DFT results

bare anatase TiO2(001) surface, etch step CHF3(g) → CF2 (near the surface, with no covalent bond to it) + F (on 1 Ti) + H (on 1 O) (CHF3 breaking its C-F bond), 1.28 nm² cell | r2SCAN+rVV10 | zero-point correction to the adsorption energy before reaction: 0.04 eV | zero-point correction to the reaction energy (from the separated reactants to the product): -0.10 eV
unterminated Ru(0001) vs. β-Si3N4(0001) functionalized with OH at 6.0/nm² and NH at 6.0/nm², initial uptake of bis(ethylcyclopentadienyl)ruthenium after the inhibitor butanal (100 Pa; a full layer wherever it stays), precursor at 10 Pa | transition-state theory on rev-vdW-DF2//r2SCAN+rVV10 (no better than guessing on published processes) (remark: this method missed its lab check on sticking probabilities; first steps on ideal surfaces, not a film's selectivity; the slab has a lower form; this approach missed its lab check on selectivity; uptake on Ru(0001) is rough) | log10 of the uptake rate on Ru(0001) over that on hydroxylated Si3N4 (150 °C): 7.8 | log10 of the uptake rate on Ru(0001) over that on hydroxylated Si3N4 (250 °C): 5.0 | log10 of the uptake rate on Ru(0001) over that on hydroxylated Si3N4 (350 °C): 3.2
Mg solute at the Σ3 (112)[1-10] STGB in fcc Cu, one solute atom per 0.63 nm² | r2SCAN meta-GGA (remark: not checked against measurements) | free-surface segregation energy from a substitutional site in bulk Cu (negative if bound) (solute at its most stable site on either fracture surface): -0.76 eV
one W atom on free-standing graphene with a six-atom hole (one ring) whose 6 rim atoms each carry one H | HSE06+rVV10 on r2SCAN+rVV10 geometries (remark: not checked against measurements; a trap on the path costs more to leave) | barrier to pass through the sheet from where it lands: 0.85 eV
gas-phase dissociative electron attachment e⁻ + TiCpH3 → TiCpH2 + H⁻ | CCSD(T)//ωB97X-D3(BJ) (remark: not checked against measurements; some of this molecule's thresholds have a large triples correction) | thermochemical threshold energy at 0 K: 1.76 eV
gaseous GeMe3(iPr), name: isopropyltrimethylgermane | r2SCAN-D4//ωB97X-D3(BJ) (remark: not checked against measurements) | vertical ionization energy: 8.87 eV | adiabatic ionization energy: 7.91 eV
gaseous ZnEt2(OH2), name: aquadiethylzinc | binary-encounter-Bethe (BEB) theory on Hartree-Fock orbitals with an ωB97M-V threshold (remark: not checked against measurements) | total electron-impact ionization cross section at 70 eV: 16.7 Å² | total electron-impact ionization cross section at 100 eV: 16.4 Å² | total electron-impact ionization cross section at 200 eV: 13.4 Å² | total electron-impact ionization cross section at 500 eV: 8.22 Å² | total electron-impact ionization cross section at 1000 eV: 5.12 Å²
amorphous 1:1:4 indium-gallium-zinc oxide, Zn atom (bonded to 4 O at 1.93 to 2.06 Å), defect-free, quenched sample 4 | r2SCAN meta-GGA (remark: such values missed their lab check; a learned potential made the glass) | quadrupole coupling C_Q of ⁶⁷Zn: -19.6 MHz | field-gradient asymmetry η: 0.61
reaction 2 Ni(EtCp)2(g) + 1/2 Si2Cl6(g) + 7/2 H2(g) → Ni2Si(s) + 4 EtCpH(g) + 3 HCl(g), EtCpH: 1-ethylcyclopentadiene | rev-vdW-DF2 (remark: this method missed its lab check, putting depositions too far uphill) | electronic reaction energy: -1.27 eV | reaction free energy with each gas at 1 bar (200 °C): -1.99 eV | reaction free energy with each gas at 1 bar (300 °C): -2.18 eV | reaction free energy with each gas at 1 bar (400 °C): -2.38 eV
gas-phase dissociative electron attachment e⁻ + Al(CH2Ph)Cl2 → AlCl2⁻ + CH2Ph | B2GP-PLYP-D3(BJ)//ωB97X-D3(BJ) (remark: not checked against measurements; spin-contaminated) | thermochemical threshold energy at 0 K: 0.88 eV
unsupported 12-cation-layer (011) slab cleaved from ferroelectric o-Hf0.5Zr0.5O2 (Pca21), polar axis c, Hf and Zr in alternate planes, 1×2 cell, with 1 × (O²⁻ added on the positive face and O²⁻ taken off on the negative face) per 75 Å² cell | r2SCAN+rVV10 (remark: not checked against measurements) | mean bond length of O bound to 2 cations (at the polarization's positive face): 2.02 Å | mean Bader charge of O bound to 2 cations (at the polarization's positive face): -1.29 e | mean bond length of O bound to 3 cations (at the polarization's positive face): 2.14 Å | mean Bader charge of O bound to 3 cations (at the polarization's positive face): -1.31 e
initially bare Ni(111), after adsorbing 6.4 Cl per nm², 0.62 nm² cell | r2SCAN+rVV10 (remark: from a provisional projection) | mean ICOHP of the intact back bonds to Ni before the modification (surface Ni bonded to 1 Cl of the added atoms): -1.09 eV | mean ICOHP of the intact back bonds to Ni after the modification (surface Ni bonded to 1 Cl of the added atoms): -1.02 eV